DFT results

Within r²SCAN+rVV10, the etch step (*O)3SiF + HF(g) + HF(g) → (*O)2SiF2 + *OH + HF(g) (HF breaking the Si-O back bond, with a second HF as the proton's relay) on amorphous SiO2 with a free OH density of 1.4 nm⁻² (cleavage of the 1.65 Å bond of the Si initially coordinated by F at 1.58 Å and O at 1.63, 1.63 and 1.65 Å, cell area 1.45 nm²) (remark: this method missed its lab check on barriers; a lower adsorbed state, with the proton already passed, may exist; a lower path may exist; one patch of a glass that a learned potential made; one site of one small amorphous model; other bonds change too; the surface is metastable, as it has a lower form) is found to have a reaction barrier measured from the adsorbed initial state of 1.13 eV and an effective barrier (largest energy rise from an earlier to a later state along the pathway, including desorption) of 1.13 eV.

Within rev-vdW-DF2//r²SCAN+rVV10, the reaction Cl* + H* → HCl(g) (recombinative desorption) at the two atoms of one dimer (Si-Cl and Si-H) on otherwise clean Si(001)-2×1 with one As atom at the nearest like top-layer site not bonded to the site (2.36 nm² supercell) (remark: r2SCAN+rVV10 missed its lab check on barriers; the saddle may be that of another motion) is found to have a reaction barrier of 2.54 eV, a reverse barrier from the adsorbed products of 0.07 eV and an overall reaction barrier, maximum energy rise from any state to a subsequent state, including product desorption of 2.69 eV.

The reaction PH2* + H* → PH* + H2(g) (elimination from an adsorbed fragment; the group's H leaves with the other site's H, and its P atom bonds to that site) at two neighbouring atoms of a step's edge (Si-PH2 and Si-H) on stepped Si(001)-(2×1) with nonrebonded SB steps, H-terminated except at the reaction site (4.73 nm² supercell) was studied in r²SCAN+rVV10 (remark: not checked against measurements), where its reaction barrier equals 2.28 eV and its reverse barrier from the adsorbed products equals 1.13 eV.

Within RPBE//r²SCAN+rVV10, the reaction O-H* + In(NMe2)3 → O-In(NMe2)2* + HNMe2 (first ligand exchange) on hexagonal wurtzite ZnO(0001) surface hydroxylated with 5.6 bridge-bonded OH per nm² (1.08 nm² supercell) (remark: r2SCAN+rVV10 missed its lab check on barriers; the polar slab has an unscreened field) is found to have an activation energy with respect to the adsorbed reactant of -0.25 eV, a transition-state energy relative to the separated reactants of -0.64 eV, a reverse barrier from the adsorbed products of 0.48 eV and an overall reaction barrier, maximum energy rise from any state to a subsequent state, including product desorption of 0.00 eV.

Within HSE06-D3(BJ)//r²SCAN+rVV10, the reaction 2 Bi (top layer) → Bi2(g) + a dimer vacancy (desorption of a group V dimer) at the two atoms of one dimer (bare Bi and bare Bi) on otherwise bare Ge(001)-2×1 surface with a full top layer of Bi atoms (2.56 nm² supercell) (remark: not checked against measurements; for the first to leave a perfect terrace; no saddle was found) is found to have a reaction barrier of 5.23 eV.

Within rev-vdW-DF2//r²SCAN+rVV10, the reaction SiH3* → SiH* + H2(g) (elimination from an adsorbed fragment; the group's H leaves with one of its own H atoms) at two bonded surface atoms (Ge-SiH3 and Ge-H) on otherwise H-covered Si(110) (1.25 nm² cell) (remark: not checked against measurements) is found to have a reaction barrier of 2.02 eV and a reverse barrier from the adsorbed products of 0.27 eV.

Within rev-vdW-DF2 on r²SCAN+rVV10 geometries, the reaction Si-Si + HF → Si-F + H-Si of one molecule with one Si-Si bond in silicon (amorphous, hydrogenated, 10 at.% H, cell formula H12Si108) (for the bond with the lowest-lying transition state identified) (remark: barely checked against measurements; a learned potential made the glass; probably about 0.2 eV too low, to judge by coupled cluster on molecules) is found to have an activation energy Ea from the lowest-energy pre-reaction state at the bond of 0.19 eV.

The reaction MoO2Br* + H2 → MoHO2* + HBr on β-Si3N4(0001) with 6.0 OH and 6.0 NH per nm², carrying the product of O-H* + MoO2Br2 → O-MoO2Br* + HBr (1.50 nm² cell) was studied in r²SCAN+rVV10 (remark: not checked against measurements; the reference surface relaxed to a lower form; the slab has a lower form), where its energy barrier with respect to the adsorbed state equals 1.40 eV, its transition-state energy relative to the separated reactants equals 1.32 eV, its energy of the adsorbed products relative to the separated reactants equals 1.15 eV, its ΔEr for non-interacting reactants going to non-interacting products equals 1.51 eV and its desorption energy of the gaseous by-product equals 0.36 eV.

Within HSE06-D3(BJ)//r²SCAN+rVV10, the reaction SiHCl3(g) → SiHCl2* + Cl* (dissociative adsorption; the two halves go to the two atoms of one dimer) at whichever two nearby dimer atoms give the lowest path (bare Ge and bare Ge) on adsorbate-free Ge(001)-(2×1) strained biaxially by −1.5% in the surface plane (2.48 nm² supercell) (remark: r2SCAN+rVV10 missed its lab check on barriers) is found to have an activation energy with respect to the adsorbed reactant of 0.38 eV, a transition-state energy relative to the separated reactants of -0.16 eV, a barrier for the reverse reaction of 1.68 eV and an effective energy barrier (largest climb from any state to any later state on the path) of 0.38 eV.

Within r²SCAN+rVV10, the etch step *Nb + *Br → NbBr(g) (the Nb is an adatom, and takes Br from the terrace) on Nb(110) with 0.8 Br per nm² on its terrace (1.23 nm² cell) (remark: not checked against measurements; the saddle may be that of another motion) is found to have an activation energy Ea of 0.44 eV and a reverse barrier from the adsorbed products of 0.24 eV.

The etch step *Al + *OH + HF(g) + H2O(g) → *Al-F + H2O(g) + H2O(g) (HF turning OH into H2O, with H2O as the proton's relay) on (0001)-oriented AlN whose top aluminum layer is 75% OH-capped and 25% H2O-capped (cell area 1.00 nm²) was studied in RPBE//r²SCAN+rVV10 (remark: not checked against measurements; a lower path may exist; other bonds change too; the polar slab has an unscreened field; the surface is metastable, as it has a lower form), where its activation barrier (from an intermediate) equals 0.90 eV, its transition-state energy relative to the separated reactants equals 0.30 eV, its reverse barrier from the adsorbed products equals 0.73 eV and its effective barrier (largest energy rise from an earlier to a later state along the pathway, including desorption) equals 0.90 eV.

Within ωB97M-V//r²SCAN+rVV10, the ligand transfer F* + SiHCl(CH3)2 → Cl* + SiHF(CH3)2, which hands Cl to the added Al atom (originally bonded to 5 F) on α-AlF3 (01-12) surface with one additional AlF3 unit on it (1.92 nm² supercell) (remark: r2SCAN+rVV10 missed its lab check on barriers) is found to have a reaction barrier with respect to the adsorbed reactant of 1.32 eV, a transition-state energy relative to the separated reactants of 0.27 eV and a reverse barrier from the adsorbed products of 0.45 eV.

The reaction SiH2Cl2(g) → SiHCl2* + H* (dissociative adsorption) at two neighbouring top atoms (bare C and bare C) on 4H-polytype SiC(000-1) otherwise covered by H (0.98 nm² supercell) was studied in RPBE//r²SCAN+rVV10 (remark: r2SCAN+rVV10 missed its lab check on barriers; a spin crossing wasn't calculated; its electronic state is in doubt), where its activation energy with respect to the adsorbed reactant equals 0.08 eV, its transition-state energy relative to the separated reactants equals 0.25 eV, its barrier for the reverse reaction equals 3.74 eV and its effective energy barrier (largest climb from any state to any later state on the path) equals 0.25 eV.

Within r²SCAN+rVV10, the reaction Al(CH3)3(g) + H* → Al(CH3)2* + CH4(g) (exchange with a surface group; the molecule's C atom bonds to the surface group's H atom, and the rest of the molecule stays on the surface) at a surface Ga atom on H-terminated GaN(0001) (H adatoms at 0.75 per surface atom, 1.05 nm² cell) (remark: not checked against measurements; other bonds change too) is found to have a ΔE‡ (from the start of the path) of 1.79 eV, a transition-state energy relative to the separated reactants of 0.34 eV and a reverse barrier from the adsorbed products of 2.07 eV.

Within rev-vdW-DF2//r²SCAN+rVV10, the reaction CCTBA → C12H9Co2O6* + H* (by C-H scission; CCTBA = dicobalt hexacarbonyl tert-butylacetylene) on clean Ru(0001) surface (surface cell area 1.01 nm²) (remark: r2SCAN+rVV10 missed its lab check on barriers; the adsorbed molecule has a nearly broken bond) is found to have an energy barrier with respect to the adsorbed state of 0.22 eV.

The reaction F* + MoOCl4 → Cl* + MoOFCl3 on amorphous Al2O3 with 7.2 F per nm² (1.11 nm² cell) was studied in optB88-vdW//r²SCAN+rVV10 (remark: r2SCAN+rVV10 missed its lab check on barriers; a lower path may exist; includes a rearrangement of the surface; one patch of a glass that a learned potential made; the slab has a lower form), where its energy barrier with respect to the adsorbed state equals 1.00 eV.

Within ωB97M-V//r²SCAN+rVV10, the reaction O-H* + AlMe2Cl → O-AlMeCl* + CH4 (first ligand exchange) on hydroxylated monoclinic ZrO2(001) with 7.5×10¹⁴ cm⁻² bridging OH groups (1.07 nm² supercell) (remark: r2SCAN+rVV10 missed its lab check on barriers) is found to have an activation energy with respect to the adsorbed reactant of 0.90 eV, a transition-state energy relative to the separated reactants of -1.37 eV and a reverse barrier from the adsorbed products of 1.08 eV.

The reaction H2O → OH* + H* (dissociative adsorption) on bare W(110) (1.13 nm² cell) was studied in rev-vdW-DF2//r²SCAN+rVV10 (remark: r2SCAN+rVV10 missed its lab check on barriers), where its activation energy with respect to the adsorbed reactant equals 0.46 eV, its transition-state energy relative to the separated reactants equals -0.26 eV and its barrier for the reverse reaction equals 1.62 eV.

Within optB88-vdW//r²SCAN+rVV10, the reaction benzaldehyde → benzaldehyde* (bound by its C and its O) on amorphous HfO2 surface bearing 6.7 OH groups per nm² (surface cell area 1.19 nm²) (remark: r2SCAN+rVV10 missed its lab check on barriers; one patch of a glass that a learned potential made) is found to have an energy barrier with respect to the adsorbed state of 0.61 eV and a transition-state energy relative to the separated reactants of -0.80 eV.

Within rev-vdW-DF2//r²SCAN+rVV10, the reaction [CHO2]* + MoCl5 → Cl* + [CHO2]MoCl4* at a full inhibitor layer of HCOOH (bound by HCOOH → CHO2* + ½ H2; 5.6 per nm²) on bare TiN(100) (1.78 nm² cell) (remark: not checked against measurements; from a constrained structure, not a true saddle; the adsorbed precursor is ionized, so this holds only at about one per cell) is found to have an energy barrier with respect to the adsorbed state of 1.16 eV.

Within RPBE//r²SCAN+rVV10, the reaction Ru(dmbd)(CO)3 → Ru(dmbd)(CO)2* + CO* (Ru(dmbd)(CO)3 = tricarbonyl(2,3-dimethylbutadiene)ruthenium) on clean Pt(111) surface (surface cell area 1.07 nm²) (remark: r2SCAN+rVV10 missed its lab check on barriers; its electronic state is in doubt; the adsorbed molecule has a nearly broken bond) is found to have an energy barrier with respect to the adsorbed state of 0.16 eV.

Within r²SCAN+rVV10, the reaction AlMe2(OiPr) → AlMe2* + OiPr* (AlMe2(OiPr) = isopropoxodimethylaluminium) on clean Mo(110) surface (surface cell area 1.12 nm²) (remark: this method missed its lab check on barriers; a lower path may exist; other bonds change too) is found to have an energy barrier with respect to the adsorbed state of 0.57 eV, a transition-state energy relative to the separated reactants of -2.31 eV and a largest barrier from any local minimum along the path of 0.68 eV.

Within r²SCAN+rVV10, the reaction NH2* + H* → NH3(g) (recombinative desorption) at two neighbouring top atoms (In-NH2 and Ga-H) on otherwise H-covered GaN(0001) (H on three top atoms in four, 1.05 nm² cell) (remark: this method missed its lab check on barriers; the surface rearranged as it relaxed) is found to have a reaction barrier of 2.04 eV, a reverse barrier from the adsorbed products of 1.76 eV and an overall reaction barrier, maximum energy rise from any state to a subsequent state, including product desorption of 2.18 eV.

The reaction PH2* → PH* + H* (decomposition of an adsorbed fragment; the group's H moves to a surface Ge atom that is three or more bonds from its site, and its P atom bonds to a surface Sn atom that is bonded to its site) at the two atoms of one dimer (Ge-PH2 and Sn-H) on Ge(001) 2×1 surface without co-adsorbates (2.56 nm² supercell) was studied in r²SCAN+rVV10 (remark: this method missed its lab check on barriers), where its reaction barrier equals 2.38 eV and its barrier for the reverse reaction equals 2.32 eV.